formula & case & method & remark & ν$_{res}$, lowest resonant scattering frequency of phonons, sharp or broad, from phase shifts [THz] \\
\hline
4H-SiC & substitutional Fe impurity at the Si site, 4H phase, neutral defect on the Si h site & r²SCAN + T-matrix & not checked against measurements & 7.3 \\